Computed values

With scalar-relativistic MP2, we obtain for the Ge + Rb system (two neutral atoms in free space) (b = 0 trajectory on the lowest electronic state found, as a function of relative translational energy) (remark: not checked against measurements) a r_min at 1000 eV of 0.612 Å and a r_min at 3000 eV of 0.4268 Å.
Calculations on the K + In system (two neutral atoms in free space) (b = 0 trajectory on the lowest electronic state found, as a function of relative translational energy) with scalar-relativistic r²SCAN (remark: not checked against measurements) yield a r_min at 1000 eV of 0.595 Å and a r_min at 3000 eV of 0.4028 Å.
Calculations on an isolated pair of neutral Xe and Ir atoms (lowest electronic state found, head-on collision, by centre-of-mass energy) with scalar-relativistic PBE0 (remark: not checked against measurements; lacks spin-orbit coupling, which matters here) yield a r_min at 1 eV of 2.180 Å, a r_min at 3 eV of 2.015 Å, a r_min at 10 eV of 1.794 Å, a r_min at 30 eV of 1.551 Å and a r_min at 100 eV of 1.276 Å.
With scalar-relativistic ωB97M-V, we obtain for the Ti + Cr system (two neutral atoms in free space) (b = 0 trajectory on the lowest electronic state found, as a function of relative translational energy) (remark: not checked against measurements) a r_min at 1000 eV of 0.500 Å and a r_min at 3000 eV of 0.3343 Å.